According to B3LYP-D4/C-PCM, the first intermediate in the aqueous cleavage of the Ge-O bond of GeF3-OSi(OH)3 (a cluster model of a silicate of Ge) by OH⁻ (3 further explicit waters, etchant at 1 mol/L, associative path; at this point: adduct) has a r(Ge–O_leaving) of 1.750 angstrom.
At the r2SCAN meta-GGA level, interstitial Sb in amorphous Ta40W35Si25 (optimized from starting points in the largest free-volume pockets, avg. over sites) (remark: a learned potential made the glass) shows a Bader charge of Sb at rest of -0.66 e, a Bader volume of Sb at its equilibrium site of 21.0 Å³, a Sb magnetic moment at the energy minimum of 0 μ_B and a distance from Sb to its nearest neighbor at rest of 2.62 angstrom.
At the r2SCAN meta-GGA level, the H_i-Va_Ga associate in beta-gallium oxide (C2/m) (Ga site, CN = 4 (O), d_avg = 1.84 Å, M = 1 μB (q = -1), 0 μB (q = -2), metastable at q = -2) (remark: such values missed their lab check) shows a Franck–Condon relaxation energy in charge state -1 after a vertical transition from charge state -2 of 0.90 eV, a Huang–Rhys factor for lattice relaxation after the charge-state change -2 → -1, evaluated in charge state -1 of 21, an effective phonon energy ħΩ in charge state -1, along the -1/-2 configuration coordinate of 34 meV, a Franck–Condon relaxation energy in charge state -2 after a vertical transition from charge state -1 of 1.16 eV, a Huang–Rhys factor for lattice relaxation after the charge-state change -1 → -2, evaluated in charge state -2 of 26 and an effective phonon energy ħΩ in charge state -2, along the -1/-2 configuration coordinate of 39 meV.
According to optB88-vdW on rev-vdW-DF2 geometries, an ordered monolayer of the phosphonic acid C18H39O3P (R-PO(OH)2 → RPO3H* + H*, R = octadecyl, H* on a surface anion) on clean RuO2(110) (2.55 × 10¹⁴ molecules/cm², 1 per cell) (remark: not checked against measurements; r2SCAN+rVV10's magnetism here may be an artefact; noisy by about 0.05 eV) has a WF of the uncoated surface of 5.75 eV.
According to ωB97M(2) with measured sublimation enthalpies and rev-vdW-DF2's formation energy of the solid, the reaction MoH2Cp2(g) + 2 SiH3N(CH3)2(g) → MoSi2(s) + 2 CpH(g) + 2 CH3NCH2(g) + 4 H2(g) (remark: the same calculation in ωB97M-V missed its lab check) has a Δ_rH(298 K) of 1.32 eV.
According to optB88-vdW//rev-vdW-DF2, the reaction Rh(acac)(CO)2* + O* → Rh(CH3C(O)CHC(CH2)O)(CO)2* + OH* on Rh(211) precovered with 7.9 O per nm² (1.78 nm² cell, acac: acetylacetonate) (remark: the same calculation in rev-vdW-DF2 missed its lab check on clean surfaces' barriers; the barrier may be too high, as the path starts above the reactants' lowest state; the layer rearranges into a higher form than its reference, and a lower one may exist; it binds differently on the clean surface; the clean surface's cell may differ in width) has a transition-state energy relative to that on the clean surface, both referenced to the gas phase of 3.43 eV.
According to RPBE//r²SCAN+rVV10, the reaction O-H* + WF6 → O-WF5* + HF (first ligand exchange) on OH/H-terminated AlN(10-10), with one OH per surface Al and one H per surface N (0.93 nm² slab cell) (remark: r2SCAN+rVV10 missed its lab check on barriers; other bonds change too) has an activation energy with respect to the adsorbed reactant of 0.04 eV and a max(E_j − E_i) over all states i and later states j of the reaction path, including the desorbed state of 0.32 eV.
According to r²SCAN+rVV10, a shorted metal-ferroelectric-metal structure of Pca2_1 Hf0.5Zr0.5O2(001) with Au(110) as top and bottom electrodes (8 cation monolayers, chemically ordered alloy, epitaxially strained fcc Au, ideal abrupt monodomain, nonpolar reference cubic fluorite, at the interface carrying the negative polarization bound charge) (remark: not checked against measurements; the electrode is strained by up to 6.0%; an electrode reconstructed; the film reconstructed here) has a Hf(film)–Au(electrode) contacts per unit interface area of 2.5 per nm², a minimum d(Hf–Au) across the interface (film Hf, electrode Au) of 3.37 angstrom and an average Hf(film)–Au(electrode) bond length of 3.50 angstrom.
According to ωB97M-V/C-PCM//B3LYP-D4, hydrolytic Si–Cl bond cleavage by aqueous acid (H3O⁺) in the Si(SiH3)3–Cl cluster model of halogen-etched Si (cluster-continuum, 1 added explicit waters, etchant at 1 M, direct pathway without adduct intermediate) (remark: this method missed its lab check; with so few waters the separated reactants lie too high, so the etchant seems too reactive) has a ΔG of the reactant complex vs. separated reactants (25 °C) of 36.8 kJ/mol.
According to HSE06 hybrid DFT, the Se_As-N_As associate in ZB gallium arsenide (charge 0, spin 1/2, about Cs symmetry, nucleus: Ga with 4 As at 2.45 to 2.47 Å, 7.61 Å from the atom with the most spin, mean of 2 alike) (remark: this charge is never the stable one; the cell is far too small for this state; rough, as it's sensitive to the k-mesh; the isotropic part lacks core polarization) has an isotropic hyperfine parameter a(⁶⁹Ga) of 149 MHz and a dipolar hyperfine coupling T(⁶⁹Ga) (A∥ = A_iso + 2T) of 2.16 MHz.
At the LAK + Landauer transport level, silver at the symmetric [-111] tilt boundary Σ7 (321) of bcc molybdenum (on Mo sites, solute coverage 1.08 atoms/nm²) (remark: the same calculation in r2SCAN missed its lab check on pure metals' clean boundaries; may not be converged) shows a solute contribution to the specific grain boundary resistance of 0.064 fΩ m², a specific resistance (resistance × area) of 0.866 fΩ m², an average electron reflection coefficient of 49.8 % and a Landauer conductance divided by cross-sectional area of 0.5751 ×10¹⁵ S/m².
At the binary-encounter-Bethe (BEB) theory on G0W0 levels//ωB97X-D3(BJ) level, gaseous SiH2FBr (name: bromofluorosilane) (remark: not checked against measurements) shows a 100 eV total electron ionisation (EI) cross-section of 8.27 Å², a 200 eV total electron ionisation (EI) cross-section of 6.54 Å², a 500 eV total electron ionisation (EI) cross-section of 3.84 Å² and a 1000 eV total electron ionisation (EI) cross-section of 2.33 Å².
According to transition-state theory with Eckart tunneling on PBE0-D3(BJ)//ωB97X-D3(BJ), the gas-phase conversion of MoOCl2I2 to MoOClI3 via protonolysis by HI with release of HCl (remark: the same calculation in ωB97M-V missed its lab check on rates) has a log10 k at 100 °C (high-pressure limit, k in cm³ molecule⁻¹ s⁻¹) of -18.6, a log10 k at 200 °C (high-pressure limit, k in cm³ molecule⁻¹ s⁻¹) of -17.6, a log10 k at 300 °C (high-pressure limit, k in cm³ molecule⁻¹ s⁻¹) of -17.0 and a log10 k at 400 °C (high-pressure limit, k in cm³ molecule⁻¹ s⁻¹) of -16.5.
At the LAK with a full core hole on r²SCAN geometries level, an O atom (neighbours Ga at 1.84 Å (which has 4 O), Ga at 1.86 Å (4 O), Zn at 2.13 Å (4 O), In at 2.62 Å (6 O)) in amorphous In-Ga-Zn-O (In:Ga:Zn = 3:2:1) (sample 3, generated by quenching, no defect introduced, smeared by 1 eV, energy axis anchored to the peak position measured for ZnO) (remark: not checked against measurements; a learned potential made the glass) shows an O K-edge XAS peak cross-section (1st of 2 peaks) of 1.18 Mb and a σ_abs at O K-edge peak 2 of 2 of 0.45 Mb.
At the r²SCAN with semicore states level, an O atom (bonded to 1 In and 2 Ga at 1.85 to 2.06 Å) in indium gallium oxide (amorphous, 1 In per 2 Ga) (pristine, quenched model 3) (remark: such values missed their lab check; a learned potential made the glass) shows a C_Q(¹⁷O) of 5.29 MHz.
At the r²SCAN on r²SCAN+rVV10 geometries level, a C atom (bonded to H, 2 C and O) of intact adsorbed AlMe2(OiPr) on F–Si(100)(2×1) with one Si–F bond per dimer atom (θ = 0.85 nm⁻²) (remark: at best metastable, as a reacted form is lower) shows a net Bader charge of the carbon atom in the ground state of 0.35 e.
At the HSE06 hybrid DFT level, C_O in hexagonal lanthanum oxide (P-3m1) (overall spin moment 2 μB when the defect charge is +2, 1 μB when it is +1) (remark: one charge is never the lowest (negative U)) shows a (2+/+) defect level above the top of the valence band of 3.00 eV and a (2+/+) defect level below the bottom of the conduction band of 2.24 eV.
At the r2SCAN meta-GGA level, a Ga atom (bonded to 4 O; 2.39 Å from the defect) at an O vacancy with one H 4.1 Å away (charge +1; as H on metal; the missing O was bonded to 3 Ga; the metals nearest to the vacant site are Ga at 2.2 Å, Ga at 2.6 Å, Ga at 2.9 Å, Ga at 3.1 Å and Ga at 3.1 Å) in amorphous In-Ga oxide (In:Ga = 1:5) (remark: such values missed their lab check; a learned potential made the glass; the sign means little, as η is near 1) shows a NQCC C_Q for Ga-71 of -15.8 MHz and a η (EFG) of 0.95.
According to HISS, Al on Ga's site near the interface of amorphous HfO2 on amorphous InGa3Zn2O8 (0.6 Å into the amorphous InGa3Zn2O8 from interface 2, at a site bonded to 4 O) (remark: one site in one model; shallow levels aren't counted) has an only stable charge state within the gap of amorphous InGa3Zn2O8 of 0.00 e.
At the rev-vdW-DF2 level, the SiH3CH3* → SiH2CH3* + H* step on Si-terminated Mo3Si(110) at a PF3 precoverage of 3.7 nm⁻² (simulation cell of 1.35 nm² in the surface plane) (remark: the saddle has no imaginary mode on a rigid slab; the layer rearranges into a higher form than its reference, and a lower one may exist) shows a stretched Si-H bond length in the TS geometry (bond breaking) of 1.64 angstrom, a Q_ads^TS (Bader, net) of -0.37 e and a zero-point energy contribution to the forward activation barrier of -0.04 eV.
According to ωB97X-D3(BJ), gaseous Se(NHMe)(NEtMe)⁺ (doublet, cation of: (ethylmethylamido)(methylamido)selenium) (remark: the ion is at best metastable) has a zero-point vibrational energy (ZPVE) of 4.529 eV.
At the HSE06-D3(BJ)//r²SCAN+rVV10 level, the reaction Ni* + Cl* + C2H6(g) → Ni(C2H5)* + HCl(g) at the added Ni atom (originally bonded to 4 Cl) on NiCl2(10-14) with an extra NiCl2 formula unit (lateral cell area of 1.44 nm²) (remark: not checked against measurements) shows a ligand uptake energy (negative = exothermic) of 1.74 eV.
At the G0W0@ωB97X-D3(BJ)//ωB97X-D3(BJ) level, gaseous Cu(nacnac)(N2) (name: (N,N'-dimethyl-2,4-pentanediiminato)(dinitrogen)copper) (remark: not checked against measurements) shows an ionisation energy of occupied level 13, counted from the highest, degenerate levels grouped of 13.6 eV, an ionisation energy of occupied level 14, counted from the highest, degenerate levels grouped of 13.7 eV, an ionisation energy of occupied level 15, counted from the highest, degenerate levels grouped of 14.2 eV, an ionisation energy of occupied level 16, counted from the highest, degenerate levels grouped of 14.4 eV, an ionisation energy of occupied level 17, counted from the highest, degenerate levels grouped of 15.0 eV and an ionisation energy of occupied level 18, counted from the highest, degenerate levels grouped of 15.5 eV.
At the LAK on r²SCAN geometries level, a Ga atom (bonded to 4 O at 1.83 to 1.89 Å) in amorphous In-Ga-Zn oxide (In:Ga:Zn = 1:3:2) (defect-free, quenched sample 6) (remark: such values missed their lab check; a learned potential made the glass; the sign means little, as η is near 1) shows a NQCC C_Q for Ga-71 of -13.8 MHz.